clean (110)-oriented RuAl surface, surface Ru atom (bonded to 6 Al and 4 Ru, and to Cl and Ga of the adsorbate; 0.2 Å above the adsorbate-free surface's top heavy atom) beside reacted GaCl3 (split into ClGa (on Ru) and 2 × Cl (on Al and Ru)), coverage 1.00 per nm² by RPBE ΔSCF on r2SCAN+rVV10 geometries (remark: its lab check passed, but had no case like this; other products may be lower) -> core-level Ru 3d5/2 binding-energy shift (relative to the substrate's own line) 0.11 eV